First-principles data

## ScSi (scandium silicide) (space group Cmcm), (110) face, outer planes as cut: Si/Sc/Sc/Si at depths of 0.0/1.0/2.1/3.1 Å, axes: 4.0 × 9.9 × 3.7 Å
optB88-vdW//rev-vdW-DF2 results
remark: not checked against measurements
electron work function: 4.94 eV

## neutral complex [MnCl₂(H₂O)₄] in water, oct., spin mult. 6
ωB97M-V/SMD//B3LYP-D4 with no outer waters results
E_HOMO: -8.655 eV
LUMO energy level (E_LUMO, potentially a diffuse state): 0.460 eV
continuum solvation energy: -133.6 kJ/mol
electric dipole moment (μ): 4.90 D

## gas-phase reaction SiCl3CH2CHCH2 → CH2CHCH2Cl + SiCl2
PBE0-D3(BJ) results
remark: not checked against measurements
ΔH_298K of reaction: 314.4 kJ/mol
ΔrS(298 K, 1 bar): 176 J/(mol K)

## Si₀.₂₅Ge₀.₇₅(001)-(2×1) at the Si in-plane lattice parameter (ε = −3.0%), otherwise clean, reaction Cl* + H* → HCl(g) (recombinative desorption) at neighbouring atoms of two dimers in one row (Si-Cl and Si-H), surface cell area 2.36 nm²
transition-state theory on rev-vdW-DF2//r2SCAN+rVV10 results
remark: r2SCAN+rVV10 missed its lab check on barriers; a state with two lone dangling bonds may have a lower, spin-polarized form; one random arrangement of the alloy; the products lie above the transition state; the saddle may be that of another motion
base-10 logarithm of the barrier-crossing rate constant in s⁻¹ at 300 °C: -3.9
base-10 logarithm of the barrier-crossing rate constant in s⁻¹ at 400 °C: -1.2
base-10 logarithm of the barrier-crossing rate constant in s⁻¹ at 500 °C: 0.9

## c-Ge (Fd-3m) at a substitutional Bi doping level of 6.8×10²⁰ cm⁻³ (atomic fraction 1.56%), periodic dopants in charge state q = 0, undoped lattice parameters from r2SCAN, w/o SOC, CB edge taken as Ec(L)
HSE06 on r2SCAN geometries results
remark: not checked against measurements
conduction valley offset ΔEΓ from the band edge (undoped host): -0.042 eV
change from undoped to doped in the band-edge-referenced energy of the conduction valley at k = 0: 0.028 eV
EΔ − E_CBM (undoped, valley at k = 0.81 kX): 0.322 eV
change in E_valley − Ec on doping for the conduction valley at k = 0.81 ΓX: 0.006 eV

## reaction GeO(OH)₂(g) → Ge(OH)₂(g) + O(g)
CCSD(T)//ωB97X-D3(BJ) results
remark: not checked against measurements
BDE at 0 K: 3.58 eV

## W(CO)6 adsorbed on bare RuAl(110), coverage 1.00 per nm², intact
r2SCAN+rVV10 results
remark: this method missed its lab check; at best metastable, as a reacted form is lower in r2SCAN+rVV10
adsorption energy, defined as E(adsorbate/surface) − E(surface) − E(free adsorbate): -3.75 eV

## monoclinic ZrO2 (space group P21/c), interstitial Ni
DD-RSH-CAM results
remark: a lower state may be missing; this method missed its lab check on levels
ZPL (h⁺ capture at q = +1): 4.03 eV
relaxation energy E_rel (hole capture, initial charge +1): 1.08 eV
avg. phonon energy (h⁺ capture at q = +1): 65 meV
Huang–Rhys factor S (lower bound, hole capture, q = +1): 16.6
classical barrier for nonradiative hole capture in charge state +1: 2.01 eV
luminescence peak if a centre of charge +1 captures a hole radiatively: 2.95 eV

## polar orthorhombic (Pca21) Hf0.75Zr0.25O2 with Sr on 3.12% of the cation sites and compensating vacancies on 1.56% of the O sites, stress-free, one quasi-random Hf23Zr8SrO63 cell
DFT (LDA) results
remark: not checked against measurements
lattice parameter a: 5.201 angstrom
b: 4.992 angstrom
lattice constant c: 5.029 angstrom

## gas-phase reaction TeH(OEt) → TeH(OH) + C2H4
ωB97M(2)//PBE0-D3(BJ) results
remark: not checked against measurements
ΔH_298K for the reaction: 65.8 kJ/mol

## reaction HI* → H* + I* on N-terminated ε-TaN(10-11)
harmonic transition-state theory on r2SCAN+rVV10//rev-vdW-DF2 results
remark: the same calculation in rev-vdW-DF2 missed its lab check on barriers
log10 of the forward rate constant in s⁻¹ at 200 °C: 10.9
log10 of the forward rate constant in s⁻¹ at 300 °C: 11.2
log10 of the forward rate constant in s⁻¹ at 400 °C: 11.5
300 °C reverse rate constant per site at unit coverages, log10(k/s⁻¹): -11.7
log10 of the reactive sticking coefficient at 300 °C: 0.0

## intermetallic Mo₃Al (space group Pm3̄n), stoichiometric composition
r2SCAN + transition-state theory with r2SCAN vibrations results
remark: this method missed its lab check on diffusion in compounds; a lower path may exist
Arrhenius activation energy of the mass-transport diffusion coefficient of complete formula units (not a tracer coefficient) at 300 °C: 7.21 eV
log10 D of whole formula units (D in cm²/s, net transport, not tracer) at 100 °C: -94.0
log10 D of whole formula units (D in cm²/s, net transport, not tracer) at 300 °C: -60.1
log10 D of whole formula units (D in cm²/s, net transport, not tracer) at 400 °C: -50.7
pre-exponential factor of the net-transport (non-tracer) diffusion coefficient of whole formula units: 2000 cm²/s
activation volume ΔV* of the net-transport diffusion coefficient of complete formula units (not a tracer coefficient): 0.93 atomic volumes

## amorphous In-Ga-Zn-O (In:Ga:Zn = 2:1:2), In atom (with a share of the trapped electrons; neighbours O at 2.17, 2.24, 2.24 and 2.30 Å; nearest metal Zn at 2.71 Å; 3.9 Å from the defect) at interstitial H (charge -1; as a hydroxyl; nearest metals In at 2.6 Å, Zn at 2.7 Å, In at 2.7 Å, In at 2.7 Å and In at 2.8 Å)
LAK ΔSCF on r2SCAN geometries results
remark: not checked against measurements; a learned potential made the glass; it may ionize in a larger cell; metals trap two of the electrons, and in HSE06 such forms are almost never as stable as charge +1; includes a lasting rearrangement of the glass; without the cell's charged background, about 0.2 eV higher per unit of positive charge
In 3d BE shift vs. mean In BE of the defect-free film: -0.84 eV

## In-Ga-O in the amorphous phase (In:Ga at. ratio 2:1), O atom (neighbours In at 2.08 Å (which has 4 O), In at 2.09 Å (6 O), Ga at 2.21 Å (6 O), In at 2.60 Å (7 O); 3.53 Å from the defect) at an O vacancy (charge +1; the missing O was bonded to 2 In and 2 Ga; nearest metals In at 1.8 Å, Ga at 2.0 Å, In at 2.3 Å, Ga at 2.8 Å and Ga at 3.4 Å)
LAK on r2SCAN geometries results
remark: a learned potential made the glass; it may ionize in a larger cell; this form is never the stable one in HSE06
s contribution to the local spin moment in the PAW sphere: 0.002 electrons
p-projected spin density integrated over the atomic PAW sphere: 0.043 electrons

## perovskite BaTiO3, (111) film at 0% biaxial strain, space group Cm
DFT (PBEsol) results
remark: not checked against measurements; functionals give different space groups
strain energy relative to the unstrained cell: 0.1 meV per formula unit
average in-plane stress (tensile positive): -0.1 GPa

## intermetallic Zr₄Al₃ (space group P6/mmm), Zr self-interstitial (Zrᵢ), after kicking one aluminum atom out of its site
LAK + defect scattering theory results
remark: not checked against measurements; less reliable, as a host atom has left its site
isotropic average of the dilute-limit defect resistivity per at.%: 105 μΩ cm per at.%

## amorphous In-Ga-Zn-O (In:Ga:Zn = 3:1:2), O atom (bonded to 2 In and 1 Zn; 2.41 Å from the defect) at interstitial H (charge -1; as a hydroxyl; nearest metals In at 2.6 Å, In at 2.6 Å, Ga at 2.7 Å, Zn at 2.8 Å and In at 3.1 Å)
DFT (r2SCAN) results
remark: such values missed their lab check; a learned potential made the glass; it may ionize in a larger cell; metals trap two of the electrons, and in HSE06 such forms are almost never as stable as charge +1
oxygen-17 quadrupolar coupling C_Q: 2.91 MHz
electric field gradient asymmetry parameter: 0.42

## the reaction CH3CHC(O)CHCCHCHCH* + O* → CH3CHC(O)CHCCHCHC* + OH* on Ru(0001)
harmonic transition-state theory on r2SCAN+rVV10//rev-vdW-DF2 results
remark: the same calculation in rev-vdW-DF2 missed its lab check on barriers
log10 k_fwd (s⁻¹ per site, unit coverages) at 200 °C: -2.3
log10 k_fwd (s⁻¹ per site, unit coverages) at 300 °C: 0.4
log10 k_fwd (s⁻¹ per site, unit coverages) at 400 °C: 2.4
300 °C reverse rate constant per site at unit coverages, log10(k/s⁻¹): 3.7

## strontium-doped wurtzite Zn₀.₆₇Mg₀.₃₃O (4.17% of cation sites), unstressed, disorder represented by a single Zn₃₀Mg₁₆Sr₂O₄₈ quasirandom cell
r2SCAN+rVV10 results
crystallographic density: 4.749 g/cm3
ω_eff,⊥ of the polar phonons (⊥ c): 432 cm-1
effective polar phonon frequency for E ∥ c: 393 cm-1

## surface reaction CH₃NH₂(ads) → CH₃NH(ads) + H(ads) on the Mo/N-terminated (001) plane of β-Mo₂N
r2SCAN+rVV10//rev-vdW-DF2 results
remark: not checked against measurements
ΔE_rxn (species adsorbed separately): -0.22 eV

## gas-phase dissociation W(O)Me → WO + CH3
r2SCAN-D4//ωB97X-D3(BJ) results
remark: not checked against measurements; a ground state's spin is unsure
BDE at 0 K: 3.00 eV

## a-Si₃N₄ surface bearing 4.3 NH₂ groups and 4.3 NH groups per nm², reaction [C5H7O2]* + Ru(dmbd)(CO)3 → [C5H7O2]Ru(dmbd)(CO)2* + CO (Ru(dmbd)(CO)3 = tricarbonyl(2,3-dimethylbutadiene)ruthenium) at a full inhibitor layer of acetylacetone (enol) (bound by Hacac + NH2* → C5H7O2* + NH3; 3.4 per nm²), surface cell area 1.16 nm², p = 10 Pa
transition-state theory on r2SCAN+rVV10 results
remark: not checked against measurements; an unconfirmed saddle; its edge-sharing tetrahedra may be unusually reactive; one patch of a glass that a learned potential made; the slab has a lower form; with estimated vibrations
Arrhenius activation energy of the surface reaction starting from the adsorbed state at 250 °C: 1.57 eV
lg(A/s⁻¹) for the forward reaction of the adsorbed reactant, T = 250 °C: 14.2
lg(k/s⁻¹) for the reaction starting from the adsorbed state, 250 °C: -0.9
log10 of the reverse rate constant in s⁻¹ at 250 °C: 8.0
log10 of the reaction probability per impingement at T = 250 °C: -14.8

## substitutional Y on the Al site at the 180° domain wall lying in the (213̄0) plane of wurtzite AlN, kinked IDB*, kink spacing 2½ cells, migrating by kink motion, charge state 0, one defect per 82 Å² of wall
PBEsol on r2SCAN+rVV10 geometries results
remark: not checked against measurements
trapping energy of the defect at the domain wall, positive if attractive: 0.088 eV
abs(ΔE) between the two domains: 0.000 eV

## the gas-phase dissociative ionization e⁻ + Se(SiMe3)2 → Se(SiMe3) + SiMe3⁺ + 2 e⁻
PBE0-D3(BJ)//ωB97X-D3(BJ) results
remark: not checked against measurements
0 K thermochemical limit for the reaction: 9.73 eV